First-principles data

formula & symmetry & case & functional & remark & result \\
\hline
gaseous Nb(SH) & - & name: (sulfanyl)niobium & ωB97M-V//ωB97X-D3(BJ) & - & Nb 5s share of the orbital emptied by vertical ionization 59 %; Nb 4d share of the orbital emptied by vertical ionization 36 %; root-mean-square radius of the orbital emptied by vertical ionization 1.8 Å \\
tetragonal (P42/nmc) HfO2 with Sc on 6.25% of the cation sites and Nb on 6.25% of the cation sites & - & stress-free, one quasi-random Hf28Sc2Nb2O64 cell & DFT-r2SCAN & the same calculation in r2SCAN+rVV10 missed its lab check & energy relative to the polar Pca21 phase 67.2 meV per formula unit \\
F2 adsorbed on silicon (100)-(2×1) terminated with one F per dimer atom & - & molecularly adsorbed at 0.85 per nm² & r2SCAN+rVV10 & at best metastable, as a reacted form is lower in r2SCAN+rVV10 & shortest nonbonded distance from adsorbate F to surface Si 3.00 Å; largest change in F-F bond length on adsorption 0.020 Å \\
amorphous TiO2 surface bearing 4.1 OH groups per nm² & - & reaction O-H* + MoO2Cl2 → O-MoO2Cl* + HCl at a full inhibitor layer of 3-hexyne (bound by hexyne + H* → C6H11*; 2.7 per nm²), less one molecule per cell,, 1.46 nm² periodic slab, gas held at 10 Pa & transition-state theory on HSE06-D3(BJ)//r2SCAN+rVV10 & not checked against measurements; one patch of a glass that a learned potential made; the separated products may be too high; with estimated vibrations & Arrhenius activation energy of desorption of the gaseous product (400 °C) 0.38 eV; log10 of the rate constant of desorption of the gaseous product in s⁻¹ (400 °C) 12.2 \\
a-InGaZnO4 obtained at a quenching rate of 270 K ps⁻¹ & - & O atom (bonded to 2 In and 1 Zn; 3.01 Å from the defect) at interstitial H (charge -1; as a hydroxyl; nearest metals Ga at 2.5 Å, Zn at 2.6 Å, Ga at 2.6 Å, In at 2.8 Å and Ga at 3.0 Å) & HSE06 on r2SCAN geometries & such values missed their lab check; a learned potential made the glass; metals trap two of the electrons, and in HSE06 such forms are almost never as stable as charge +1; includes a lasting rearrangement of the glass & quadrupole coupling C_Q of ¹⁷O 3.95 MHz \\
fluorite CaF2 & - & Mg_i defect & DFT-HSE06 & this charge state isn't settled & distance from the Mg atom to its nearest neighbour, F (charge -2) 2.06 Å \\
amorphous In-Ga-O with In:Ga = 1:1 & - & O atom (bonded to 1 In and 2 Ga; 1.79 Å from the defect) at interstitial H (charge +1; as a hydroxyl; nearest metals Ga at 2.4 Å, In at 2.7 Å, In at 2.8 Å, Ga at 3.1 Å and Ga at 3.3 Å) & LAK on r2SCAN geometries & such values missed their lab check; a learned potential made the glass & quadrupole coupling C_Q of ¹⁷O 4.00 MHz \\
amorphous Ga-Zn oxide (Ga:Zn = 1:2) & - & H atom (neighbours Zn at 1.68 Å (which has 3 O), Zn at 1.85 Å (4 O); nearest O at 2.51 and 2.54 Å) with the most spin in its sphere at interstitial H (charge 0; as H on metal; nearest metals Zn at 1.7 Å, Zn at 1.9 Å, Ga at 2.9 Å, Zn at 3.6 Å and Ga at 3.7 Å) & HSE06 on r2SCAN geometries & a learned potential made the glass; the structure isn't a minimum in HSE06; this form is never the stable one in HSE06 & net s spin on the atom (in its PAW sphere) 0.210 electrons \\
the reaction HF* → F* + H* on Ru(0001) precovered with 9.8 F per nm² & - & 1.02 nm² cell & rev-vdW-DF2 & not checked against measurements; an adsorbed state may be short-lived & reaction energy (each species adsorbed separately) 0.47 eV \\
amorphous SiO2 surface bearing 4.1 OH groups per nm² & - & MoCl5 adsorbed on a full inhibitor layer of trimethoxy(phenyl)silane (bound by SiPh(OMe)3 + H* → SiC8H11O2* + CH4O; 2.1 per nm²), less one molecule per cell,, A = 1.45 nm² per cell & HSE06-D3(BJ)//r2SCAN+rVV10 & not checked against measurements; one patch of a glass that a learned potential made; the reference layer relaxed to a lower form; the slab has a lower form & molecular adsorption energy (negative if bound) -1.34 eV \\
clean (110) facet of Mo & - & reaction MoOCl4 → MoOCl3* + Cl* at a full inhibitor layer of trimethoxy(propyl)silane (bound by Si(nPr)(OMe)3 → SiC5H13O2* + CH2O* + ½ H2; 2.0 per nm²), less one molecule per cell,, A = 1.54 nm² per cell & optB88-vdW//r2SCAN+rVV10 & not checked against measurements & reaction energy (from the separated reactants to the adsorbed products) -6.89 eV \\
amorphous HfO2 surface bearing 6.7 OH groups per nm² & - & dicarbonyl(cyclopentadienyl)(ethyl)ruthenium adsorbed, A = 1.19 nm² per cell & HSE06-D3(BJ)//r2SCAN+rVV10 & not checked against measurements; one patch of a glass that a learned potential made & molecular adsorption energy (negative if bound) -1.26 eV \\
porous OSG low-k dielectric (SiCOH) with Si:CH3 = 3:2 (represented by Si27C18O45H54) & - & reaction Si-CH3 + H2O → Si-OH + CH4 of one molecule with one Si-CH3 bond, product configuration for scission of one 1.84 Å bond selected as typical, originally with 3 O and 1 C on the attacked Si and 3 H and 1 Si on the outgoing C, whose other bonds lay at 111°, 111° and 111° to it & r2SCAN+rVV10 & the glass is a bond-switching model & Bader charge of the attacked Si 3.25 e; Bader charge of the molecule's O -1.47 e \\
Si(001)-(2×1)-H surface & - & reaction GaCl3(g) + H* → GaCl2* + HCl(g) (exchange with a surface group; the two bonds swap partners) at a surface Ge atom next to Ge, A = 2.36 nm² per surface cell & RPBE//r2SCAN+rVV10 & not checked against measurements & activation barrier (from the adsorbed state) 1.13 eV; transition-state energy (relative to the separated reactants) 1.21 eV; reverse barrier (from the adsorbed products) 0.78 eV; overall barrier (largest rise from any state to a later one, desorption included) 1.21 eV \\
NiAl(100) slab with one N atom substituted at the Ni site 1.4 Å below its Al-terminated surface & - & N moves off-site on relaxation & r2SCAN+rVV10 on rescaled rev-vdW-DF2 geometries & the same calculation in rev-vdW-DF2 missed its lab check on pure metals & segregation energy (from the like site 4.3 Å deep, negative if this site is favored) -2.68 eV \\
CdTe & F-43m & anti-phase boundary on the (110) plane, offset in-plane from the ideal structure, biaxially tensile-strained by 2% parallel to the plane, fault separation d = 30 Å & HSE06 on r2SCAN geometries & not checked against measurements & calculated band gap narrowing 0.588 eV; valence band edge relative to the perfect crystal's 0.507 eV; conduction band edge relative to the perfect crystal's -0.081 eV; calculated band gap without the fault 1.306 eV \\
the reaction CH3O* → HCHO* + H* on Co(0001) & - & - & optB88-vdW//rev-vdW-DF2 & the same calculation in rev-vdW-DF2 missed its lab check & activation barrier from the adsorbed reactant 1.00 eV \\
gas-phase reaction [ZnMe(SMe)]2 → 2 ZnMe(SMe) & - & - & ωB97M-V//PBE0-D3(BJ) & not checked against measurements & dissociation enthalpy at 298 K 99.9 kJ/mol; Gibbs energy of reaction at 298 K and 1 bar 47 kJ/mol; Gibbs energy of reaction at 500 K and 1 bar 8 kJ/mol; Gibbs energy of reaction at 700 K and 1 bar -30 kJ/mol \\
Zr dopant on the Hf site at the 180° (010) domain wall in orthorhombic Pca2_1 Hf0.5Zr0.5O2 & - & with the tetragonal pattern kept and the polar layers in register, cations ordered in planes that alternate along c, at -2% biaxial strain across the polar axis, charge 0, defect at (0, 0, 0) of the non-polar parent's cell, one defect per 53 Å² of wall, wall moving with oxygen staying in its cation tetrahedron & HSE06 on r2SCAN+rVV10 geometries & not checked against measurements; corrected for a drift in the clean cell's energy & barrier for the wall to step through the defect (easier direction) 0.095 eV; barrier for the wall to step through the defect (harder direction) 0.136 eV; highest overall climb for the wall to pass the defect (easier direction) 0.154 eV; highest overall climb for the wall to pass the defect (harder direction) 0.156 eV \\
(110)-oriented rock-salt MgO/BeO superlattice & - & stress-free P1 phase, 2 cation planes alternating with 2, pseudocubic frame with a ≤ b & r2SCAN+rVV10 & not checked against measurements; the rock-salt cell is probably only metastable & lattice constant a 4.078 Å; lattice constant b 4.080 Å; lattice constant c 4.270 Å; volume per formula unit 17.69 Å³; largest deviation of a cell angle from 90° 4.0 degrees \\
vacancy of Li at the 180° domain wall on (11-20) in R3c LiNbO3 & - & Y wall, defect charge -1, fractional position (0.25, 0.25, 0.25) in the non-polar parent's rhombohedral cell, areal density one defect per 82 Å² & LDA on r2SCAN+rVV10 geometries & not checked against measurements; uncorrected for its images' field, which can attract the wall & barrier for the wall to step through the defect (easier direction) 0.099 eV; barrier for the wall to step through the defect (harder direction) 0.148 eV; highest overall climb for the wall to pass the defect (easier direction) 0.227 eV; highest overall climb for the wall to pass the defect (harder direction) 0.230 eV \\
CoSi2 & Fm-3m & Al on Si's site, rich limits set by the pure elements or spontaneous vacancies, ignoring other compounds & DFT-r2SCAN & not checked against measurements & solution energy (Co-rich, Al from bulk Al) -0.39 eV; solution energy (Si-rich, Al from bulk Al) 0.23 eV \\
YAl3N4 & Cm & Hf on Al's site, an ordered alloy, on the 2a site with 4 N neighbours at a mean 1.95 Å, with the pure elements as reservoirs & r2SCAN with HSE06 band edges & not checked against measurements & formation energy with Fermi level in mid gap -1.22 eV; most stable charge with Fermi level in mid gap 1 e \\
clean TiN(100) & - & C atom (bonded to O and Ru; one of 2 alike) of intact adsorbed tricarbonyl(1,3-cyclohexadiene)ruthenium, adsorbed at an areal density of 0.86/nm² & PBEsol ΔSCF on r2SCAN+rVV10 geometries & not checked against measurements & core-level C 1s binding-energy shift (relative to C bonded to O and Ru in gaseous Ru(chd)(CO)3, after adding the adsorbate-free surface's work function) -3.81 eV \\